Simulation summary

According to DFT-HSE06, N_O point defect close to the interface of amorphous Al$_2$O$_3$ on amorphous In$_3$GaZn$_2$O$_8$ (d = 2.4 Å from interface 1 into a-In$_3$GaZn$_2$O$_8$, first shell 2 Ga / 1 Zn) (remark: one site in one model; a metastable level; the glass itself may hold the carrier; includes a wider rearrangement of the stack; not converged with the cell's size; this method missed its lab check; includes rebonding) has a vertical level above valence band of amorphous In3GaZn2O8 (charge 0 to +1) of 0.05 eV, a relaxation energy after the vertical transition (charge 0 to +1) of 1.48 eV and a mass-weighted displacement ΔQ between the charge states (+1/0) of 16.4 amu^½ Å.
According to DFT-HSE06, Fe_In point defect close to the interface of amorphous HfO$_2$ on amorphous In$_3$GaZn$_2$O$_8$ (interface 2, depth 0.7 Å into a-In$_3$GaZn$_2$O$_8$, 6 oxygen neighbors) (remark: one site in one model; one charge is only metastable; the glass itself may hold the carrier; includes rebonding) has a vertical level above valence band of amorphous In3GaZn2O8 (charge -1 to 0) of 1.52 eV, a relaxation energy after the vertical transition (charge -1 to 0) of 1.20 eV and a mass-weighted displacement ΔQ between the charge states (0/-1) of 15.0 amu^½ Å.